Calculated properties

[r2SCAN on r2SCAN+rVV10 geometries] clean β-Si3N4(10-10) slab, surface N atom (bonded to 2 Si, and to W of the adsorbate; level with the adsorbate-free surface's top heavy atom; one of 2 alike) beside reacted WF6 (split into F4W (on N) and 2 × F (on Si)), θ = 0.76 nm⁻² (remark: other products may be lower): atoms-in-molecules (AIM) charge on N in the ground state = -1.98 e
[r2SCAN meta-GGA] GaN, In–Be complex (In(Ga)–Be(i)), charge +2, atom: N with 1 Be at 1.63 Å, 3 Ga at 2.02 to 2.03 Å and 1 In at 2.21 Å, 1.6 Å from the defect: QTAIM atomic charge of N in the ground state = -1.84 e, Δq_Bader(N) relative to the pristine bulk = -0.23 e
[r2SCAN on r2SCAN+rVV10 geometries] hydroxylated anatase TiO2(001) at a terminal OH coverage of 4.7 nm⁻², N atom (bonded to 3 C; one of 2 alike) of intact adsorbed 1,3-dimethylimidazol-2-ylidene, θ = 0.78 nm⁻² (remark: the real surface's full reconstruction is left out; at best metastable, as a reacted form is lower): atoms-in-molecules (AIM) charge on N in the ground state = -1.33 e, atoms-in-molecules (AIM) charge on N with the core vacancy present and its charge counted = -1.22 e, increase in the adsorbate's Bader electron population with the core hole (an overestimate of the charge transfer) = 0.17
[r2SCAN on r2SCAN+rVV10 geometries] bare NiSi(010), in the setting Pnma, whose b is the shortest axis, N atom (bonded to 2 C and Ta; N-C 1.45 to 1.46 Å, N-Ta 2.05 Å) of intact adsorbed Ta(NMe2)5, coverage 0.44 per nm² (remark: the thin slab distorts; the surface is metastable, as it has a lower form; at best metastable, as a reacted form is lower; a charge-transfer final state, so the main line may lie higher): atoms-in-molecules (AIM) charge on N with the core vacancy present and its charge counted = -1.18 e, increase in the adsorbate's Bader electron population with the core hole (an overestimate of the charge transfer) = 0.71